DFT-PBEsol predicts that Li2CoMn3O8 (space group R3m) (+1% biaxial strain in the (0001) plane, other dimensions held) has a largest local spin magnetic moment μ_spin of 2.407 Bohr magnetons, a strain energy of 2.156 meV/atom and a mean in-plane stress (negative in compression) of 3.702 GPa. DFT (LDA) predicts that Ba2TiRuO6 (space group P4/mmm, No. 123) (at the lattice parameters of Sr2TiRuO6) has a mean nearest-neighbour distance of 2.073 Å and an average Ba-site bond length (12 nearest neighbors) of 2.724 Å. DFT-r2SCAN predicts that In4YSc3N8 (space group P3m1, No. 156) (biaxially strained by -1% in the (11-20) plane) has a m_h* (harmonic average over directions) of 1.558 m₀, a strain energy of 1.710 meV/atom and a mean in-plane stress (negative in compression) of -1.568 GPa. GW (G0W0@PBE) predicts that ordered Sn0.125Ge0.125Si0.75 (space group Pm, No. 6) (uniaxial strain ∥ [010]: +1.5%) (remark: doubtful: the step to a band edge, which was taken from another method's bands, may not hold here) has a computed band gap E_g of 0.62 eV.